DFT results

Sn solute atom in the Σ7 (321)/[-111] symmetric tilt GB in face-centred cubic Au, areal solute density 1/0.95 nm⁻² by RPBE (remark: the same calculation in r2SCAN missed its lab check) -> segregation energy from a substitutional site in bulk Au (negative if bound) (most stable site) -0.39 eV